Calculated properties

With GGA-PBE, we obtain for Ga3Al2PAs4 (R3m, rhombohedral) a cell length a of 4.027 angstrom, a cell length c of 49.30 angstrom, a calculated density of 4.271 g/cm3 and a nearest-neighbor distance averaged over all atoms of 2.452 angstrom.

With PBE0, we obtain for wurtzite Si0.5Ge0.5 (+2.4% biaxial strain in the (11-20) plane, other dimensions held) a calculated direct gap E_g,dir of 1.629 eV.

Calculations on Hf8C5 (R-3m) with SevenNet-0 (machine-learned potential) (remark: without LO-TO splitting) yield a highest-frequency Γ mode without LO–TO splitting of 667 cm⁻¹.

With GGA-PBEsol, we obtain for Cu3AsS3 (R3c, rhombohedral) a volume per atom of 17.0 Å³/atom.